[MACE-MPA-0 (machine-learned potential)] tantalum tungsten titanium carbide (TaWTi₆C₈) [P2/m], uniaxial strain ε = -0.75% along [010]: cell volume per atom = 10 Å³ per atom
[PBEsol] diindium pentatelluride [I4/m]: elastic modulus C13 = 8.46 GPa, elastic modulus C33 = 53.90 GPa, elastic modulus C44 = 12.16 GPa, νH = 0.192, vL (polycrystal) = 2.542 km/s, isotropic aggregate VS = 1.570 km/s
[PBE] carborundum [Imm2]: incompressibility = 183 GPa; vs experiment: SiC (phase not stated): bulk modulus = 220 GPa (approximate)
[PET-OMat-S (machine-learned potential)] Re-V-Pt compound Re₃V₃Pt₂ [P6̄m2]: arithmetic mean of the Voigt and Reuss shear moduli = 56.06 GPa, Hill-averaged Young's modulus = 156.3 GPa, elastic modulus C11 = 305.4 GPa, elastic modulus C12 = 207.1 GPa, elastic modulus C13 = 195.9 GPa, elastic modulus C33 = 419.7 GPa
[PBEsol] AlNbO2Se2 [Cmmm]: cell volume per atom = 15 Å³ per atom
[PBE] lithium platinum carbide (Li₂PtC₂) [P3̄m1]: elastic modulus C44 = 11.40 GPa, νH = 0.302
[EAM (force field)] Fe-Co-Pt compound Fe₂Co₃Pt₃ [P4̄m2]: cell volume per atom = 12 Å³ per atom
[PBE+D3(BJ)] ordered MoS₀.₅Se₁.₅ [P3m1] (remark: doubtful): static k value = 14